Calculated properties

TASK predicts that oxygen vacancy near the a-Y2O3/a-SiO2 interface (distance to interface 1 = 1.7 Å, in a-Y2O3, Y coordination number 4) (remark: one site in one model; a metastable level in HSE06; not converged with the cell's size; a lower structure may be missing; the same calculation in HSE06 missed its lab check) has a (+2/+1) charge transition level above the a-Y2O3 VBM of 3.66 eV.